First-principles data

Mn7Ni4Al5 [P4mm], (100) surface by r2SCAN meta-GGA -> surface energy 2.1 J/m2
cubic Co4Be3Si [Im-3m, no. 229], (100) face, nonmagnetic calculation by r2SCAN meta-GGA -> surface energy 3.2 J/m2